DFT results

| Formula | Symmetry | System | Functional | Remark | net spin magnetisation per cell [μB] | Maximum site-projected spin moment [μB] |
|---|---|---|---|---|---|---|
| Mg5VO6 | C2/m | neutral Mg vacancy (site 3 of 3), 36-atom cell | TASK | - | 7.001 | 2.295 |
| NH4At | No. 215 | O substitutional on N (ON), substituted fraction x = 1/8 | r2SCAN | doubtful | 0.481 | 0.032 |
| BiBa4I5 | No. 71 | neutral vacant Ba site (VBa) (7-fold site), 30-atom supercell | TASK | - | 1.958 | 0.399 |
| FeGe2 | No. 136 | neutral C interstitial (C_i), 24-atom supercell | LDA | doubtful: the moment doesn't fit the electron count, so bands are partly filled on this k-mesh | 0.694 | 0.221 |
| Zn2CdMgO4 | No. 6 | N substitutional on O (NO) (next to 2 Cd, 1 Mg and 1 Zn), x_N = 6.25% | r2SCAN | - | 1 | 0.507 |
| chalcopyrite GaCuSe2 | - | vanadium substitutional on Cu, substituted fraction x = 1/10 | r2SCAN+D3(BJ)-ATM | - | 3.926 | 2.776 |
| Na3LuCl6 | R3 | neutral Cl vacancy (site 1 of 2), 30-atom cell | PBEsol | - | 1 | 0.103 |
| CuLaMgP2 | No. 156 | Sb substitutional on Mg (SbMg), substituted fraction x = 1/6 | r2SCAN | doubtful | 0.037 | 0.002 |
| Na3GaI4 | I4/mmm | neutral Na vacancy (site 1 of 2), 32-atom cell | vdW-DF-C09 | doubtful: the moment doesn't fit the electron count, so bands are partly filled on this k-mesh | 0.535 | 0.049 |
| ZnAg2I4 | No. 31 | Ga substitutional on Zn (GaZn), substituted fraction x = 1/4 | r2SCAN+D4 | - | 1 | 0.281 |
| PbPdTi | No. 216 | Al substitutional on Pb (AlPb), substituted fraction x = 1/8 | r2SCAN | doubtful | 0.407 | 0.088 |
| CrMo2HfN4 | No. 6 | neutral vacant N site (VN) (site 4 of 8), 32-atom supercell | HSE06 | - | 0.127 | 2.522 |